First-principles data

formula & system & method & remark & result \\
\hline
S/Ru(0001) with 7.9 S atoms nm⁻² adsorbed on the originally clean surface & cell area 0.76 nm² & r2SCAN+rVV10 & - & mean Bader charge before the modification (surface Ru bonded to 1 S of the added atoms) -0.06 e; mean Bader charge after the modification (surface Ru bonded to 1 S of the added atoms) 0.15 e; mean length of the intact back bonds to Ru before the modification (surface Ru bonded to 1 S of the added atoms) 2.656 Å; mean length of the intact back bonds to Ru after the modification (surface Ru bonded to 1 S of the added atoms) 2.659 Å \\
amorphous HfO2 with F (rearranged, 0.8 O replaced per nm², 2 F added per O removed) & cell area 1.20 nm² & r2SCAN+rVV10 & one patch of a glass that a learned potential made & mean Bader charge before the modification (surface Hf bonded to 2 F of the added atoms) 2.74 e; mean Bader charge after the modification (surface Hf bonded to 2 F of the added atoms) 2.80 e; mean length of the intact back bonds to F, O before the modification (surface Hf bonded to 2 F of the added atoms) 2.102 Å; mean length of the intact back bonds to F, O after the modification (surface Hf bonded to 2 F of the added atoms) 2.109 Å \\